First-principles data

At the DFT-PBEsol level, tetragonal SrFe2ZrO6 [P4/mmm] (at a pressure of 4 GPa) shows a change in volume of -2.048 %.
According to PBE+D3(BJ), ScAuH2F2 [R3m] (at 3 GPa) has a change in volume of -7.361 %.
According to DFT (r2SCAN), tetragonal Re2AgGa [P4/mmm] (at a pressure of 2 GPa) has a change in volume of -0.883 %.
According to DFT-PBEsol, trigonal Sc3InAl2N6 [P3m1] (at a pressure of 4 GPa) has a change in volume of -1.750 %.
According to rev-vdW-DF2, tetragonal BiRuO3 [P4mm] (at a pressure of 10 GPa) has a change in volume of -5.769 %.
According to PBE+D3(BJ), trigonal PtSeTe [P3m1] (at a pressure of 2 GPa) has a change in volume of -2.495 %.
According to DFT-PBEsol, rhombohedral ordered In0.8Ga0.2As [R3m] (at a pressure of 2 GPa) has a change in volume of -3.175 %.
At the DFT (LDA) level, tetragonal Cu2NI [I-4m2] (at a pressure of 8 GPa) shows a change in volume of -7.181 %.